| Formula | Case | Method | Remark | Result |
|---|---|---|---|---|
| SiBCN (amorphous, 8 at% H, model formula Si28B24N54C8H10) | reaction B-C + H2 → B-H + H-C of one molecule with one B-C bond, at one 1.55 Å bond picked as typical, with the attacked B bonded to 2 N and 1 C, and the leaving C to 2 B and 2 Si at angles of 99°, 111° and 118° to the bond | r2SCAN+rVV10 | the glass is a bond-switching model; this glass's gap and easiest reactions may be those of defects | calculated supercell bandgap at the Γ point prior to insertion of the molecule 2.67 eV; calculated Γ-point electronic gap of the cell in the initial state (molecule in place, not yet reacted) 2.69 eV; calculated gamma-point energy gap of the simulation cell at the TS geometry 2.67 eV; calculated Γ-point band gap of the product supercell 2.67 eV |
| amorphous ZrO2 | reaction Zr-O + H2O → Zr-OH + H-O of one molecule with one Zr-O bond, at one 1.99 Å bond picked for a low transition state, with the attacked Zr bonded to 6 O, and the leaving O to 2 Zr at an angle of 119° to the bond | PBE0-D3(BJ) on r2SCAN+rVV10 geometries | a learned potential made the glass; the attacked bond doesn't fully break | calculated gamma-point energy gap of the simulation cell at the TS geometry 5.87 eV; calculated Γ-point band gap of the product supercell 5.83 eV |
| Si28B6P4O75 model of BPSG with three B and two P for every 14 Si | reaction P-O + H2 → P-H + H-O of one molecule with one P-O bond, at one 1.57 Å bond picked as typical, with the attacked P bonded to 4 O, and the leaving O to 1 P and 1 Si at an angle of 128° to the bond | PBE0-D3(BJ) on r2SCAN+rVV10 geometries | the glass is a bond-switching model; the highest of 2 saddles; the H passes by way of another atom; a higher saddle may lie on the way | calculated gamma-point energy gap of the simulation cell at the TS geometry 6.34 eV |
| amorphous Si36O75H6 cell representing SiO2 with one OH per six silicon atoms | reaction Si-OH + HCl → Si-Cl + H2O of one molecule with one Si-OH bond, at one 1.62 Å bond picked for a low transition state, with the attacked Si bonded to 4 O, and the leaving O to 1 H and 1 Si at an angle of 118° to the bond | PBE0-D3(BJ) on r2SCAN+rVV10 geometries | the glass is a bond-switching model; a higher saddle may lie on the way | calculated gamma-point energy gap of the simulation cell at the TS geometry 6.92 eV |
| a-SiCN:H with 39 at.% H (modeled as Si36N22C28H54) | reaction Si-C + HCl → Si-Cl + H-C of one molecule with one Si-C bond, at one 1.87 Å bond picked as typical, with the attacked Si bonded to 1 N and 3 C, and the leaving C to 2 H and 2 Si at angles of 105°, 113° and 117° to the bond | PBE0-D3(BJ) on r2SCAN+rVV10 geometries | the glass is a bond-switching model; the highest of 2 saddles | calculated gamma-point energy gap of the simulation cell at the TS geometry 4.39 eV |
| a-SiOC (9 at.% C, H-free, Si42C10O64 supercell) | reaction Si-C + H2 → Si-H + H-C of one molecule with one Si-C bond, at one 1.89 Å bond picked as typical, with the attacked Si bonded to 3 O and 1 C, and the leaving C to 4 Si at angles of 107°, 114° and 117° to the bond | PBE0-D3(BJ) on r2SCAN+rVV10 geometries | the glass is a bond-switching model | calculated supercell bandgap at the Γ point prior to insertion of the molecule 7.16 eV; calculated Γ-point electronic gap of the cell in the initial state (molecule in place, not yet reacted) 7.19 eV; calculated gamma-point energy gap of the simulation cell at the TS geometry 6.34 eV; calculated Γ-point band gap of the product supercell 7.30 eV |
| Hf2Si2O5N2 in the amorphous state | reaction Hf-O + H2O → Hf-OH + H-O of one molecule with one Hf-O bond, at one 2.36 Å bond picked as typical, with the attacked Hf bonded to 6 O and 1 N, and the leaving O to 3 Hf at angles of 91° and 124° to the bond | PBE0-D3(BJ) on r2SCAN+rVV10 geometries | a learned potential made the glass | calculated supercell bandgap at the Γ point prior to insertion of the molecule 5.32 eV; calculated Γ-point electronic gap of the cell in the initial state (molecule in place, not yet reacted) 5.27 eV; calculated gamma-point energy gap of the simulation cell at the TS geometry 5.21 eV; calculated Γ-point band gap of the product supercell 5.23 eV |
| hydrogenated amorphous carbon (a-C:H) with 36% H (modelled as C96H54) | reaction C=C + H2O → C(OH)-CH of one molecule with one C=C bond, at one 1.33 Å bond picked as typical, with the attacked C bonded to 3 C, and the double bond's other C to 3 C at angles of 108° and 125° to the bond | r2SCAN+rVV10 | the glass is a bond-switching model; the highest of 2 saddles | calculated gamma-point energy gap of the simulation cell at the TS geometry 1.59 eV |
| hydrogenated amorphous silicon carbide (SiC:H) with 42% H (modelled as Si40C44H60) | reaction Si-CH3 + H2O → Si-OH + CH4 of one molecule with one Si-CH3 bond, at one 1.88 Å bond picked as typical, with the attacked Si bonded to 4 C, and the leaving C to 3 H and 1 Si at angles of 106°, 108° and 120° to the bond | PBE0-D3(BJ) on r2SCAN+rVV10 geometries | the glass is a bond-switching model | calculated supercell bandgap at the Γ point prior to insertion of the molecule 4.47 eV; calculated Γ-point electronic gap of the cell in the initial state (molecule in place, not yet reacted) 4.46 eV; calculated gamma-point energy gap of the simulation cell at the TS geometry 4.44 eV; calculated Γ-point band gap of the product supercell 4.46 eV |
| SiOCN (amorphous, 11 at% H, model formula Si40O40N18C10H14) | reaction Si-C + NH3 → Si-NH2 + H-C of one molecule with one Si-C bond, at one 1.98 Å bond picked for a low transition state and for a low product, with the attacked Si bonded to 2 O, 1 N and 1 C, and the leaving C to 2 H and 2 Si at angles of 97°, 109° and 140° to the bond | PBE0-D3(BJ) on r2SCAN+rVV10 geometries | the glass is a bond-switching model | calculated supercell bandgap at the Γ point prior to insertion of the molecule 6.46 eV; calculated Γ-point electronic gap of the cell in the initial state (molecule in place, not yet reacted) 6.44 eV; calculated gamma-point energy gap of the simulation cell at the TS geometry 4.92 eV; calculated Γ-point band gap of the product supercell 6.53 eV |
| PSG with a 1:8 P:Si atomic ratio (modeled as Si32P4O74) | reaction Si-O + HCl → Si-Cl + H-O of one molecule with one Si-O bond, at one 1.63 Å bond picked for a low product, with the attacked Si bonded to 4 O, and the leaving O to 2 Si at an angle of 137° to the bond | PBE0-D3(BJ) on r2SCAN+rVV10 geometries | the glass is a bond-switching model | calculated supercell bandgap at the Γ point prior to insertion of the molecule 7.93 eV; calculated gamma-point energy gap of the simulation cell at the TS geometry 6.67 eV; calculated Γ-point band gap of the product supercell 7.98 eV |
| Al2O3 in the amorphous state | reaction Al-O + HCl → Al-Cl + H-O of one molecule with one Al-O bond, at one 1.88 Å bond picked for a low transition state, with the attacked Al bonded to 5 O, and the leaving O to 3 Al at angles of 94° and 131° to the bond | PBE0-D3(BJ) on r2SCAN+rVV10 geometries | a learned potential made the glass | calculated supercell bandgap at the Γ point prior to insertion of the molecule 6.23 eV |
| organosilicate glass (SiCOH) with two methyl groups to three Si (modelled as Si27C18O45H54) | reaction Si-O + H2S → Si-SH + H-O of one molecule with one Si-O bond, at one 1.63 Å bond picked as typical, with the attacked Si bonded to 3 O and 1 C, and the leaving O to 2 Si at an angle of 148° to the bond | PBE0-D3(BJ) on r2SCAN+rVV10 geometries | the glass is a bond-switching model | calculated supercell bandgap at the Γ point prior to insertion of the molecule 7.88 eV; calculated Γ-point electronic gap of the cell in the initial state (molecule in place, not yet reacted) 6.71 eV; calculated gamma-point energy gap of the simulation cell at the TS geometry 6.26 eV; calculated Γ-point band gap of the product supercell 6.61 eV |
| organosilicate glass (SiCOH) with 25% of its bridges as Si-CH2-Si (Si32C16O48H32 model) | reaction Si-C + H2O → Si-OH + H-C of one molecule with one Si-C bond, at one 1.86 Å bond picked as typical, with the attacked Si bonded to 3 O and 1 C, and the leaving C to 2 H and 2 Si at angles of 106°, 109° and 117° to the bond | PBE0-D3(BJ) on r2SCAN+rVV10 geometries | the glass is a bond-switching model | calculated supercell bandgap at the Γ point prior to insertion of the molecule 7.17 eV; calculated Γ-point electronic gap of the cell in the initial state (molecule in place, not yet reacted) 7.20 eV; calculated gamma-point energy gap of the simulation cell at the TS geometry 7.12 eV; calculated Γ-point band gap of the product supercell 7.14 eV |
| TiO2 in the amorphous state | reaction Ti-O + HF → Ti-F + H-O of one molecule with one Ti-O bond, at one 1.92 Å bond picked as typical, with the attacked Ti bonded to 6 O, and the leaving O to 3 Ti at angles of 97° and 155° to the bond | PBE0-D3(BJ) on r2SCAN+rVV10 geometries | a learned potential made the glass; the molecule splits at another bond first; the attacked bond doesn't fully break | calculated Γ-point band gap of the product supercell 4.94 eV |
| amorphous Si4O5N2 | reaction Si-O + HF → Si-F + H-O of one molecule with one Si-O bond, at one 1.64 Å bond picked for a low transition state, with the attacked Si bonded to 3 O and 1 N, and the leaving O to 2 Si at an angle of 94° to the bond | PBE0-D3(BJ) on r2SCAN+rVV10 geometries | a learned potential made the glass | calculated supercell bandgap at the Γ point prior to insertion of the molecule 5.80 eV; calculated Γ-point electronic gap of the cell in the initial state (molecule in place, not yet reacted) 5.87 eV; calculated gamma-point energy gap of the simulation cell at the TS geometry 5.95 eV; calculated Γ-point band gap of the product supercell 5.74 eV |